Simulation summary

| Compound | System | Functional | Remark | Binding energy E$_{b}$ of the oxygen 1s level with respect to the vacuum level of the surface without adsorbates (calibrated to one measured line) [eV] | O 1s chemical shift referenced to the substrate's own O 1s line [eV] | ΔBE_initial(O 1s) vs. substrate peak [eV] | Final-state term of ΔE$_{B}$(O 1s) relative to the substrate peak [eV] |
|---|---|---|---|---|---|---|---|
| clean monoclinic HfO$_{2}$($\bar{1}$11) surface | surface O atom (bonded to 2 Hf, and to Ta of the adsorbate; 0.1 Å above the adsorbate-free surface's top heavy atom) beside reacted TaF5 (split into F4Ta (on Hf and O) and F (on Hf)), surface coverage 0.76 nm⁻² | r2SCAN ΔSCF on r2SCAN+rVV10 geometries | its lab check passed, but had no case like this; other products may be lower | 535.86 | 0.37 | 0.08 | 0.29 |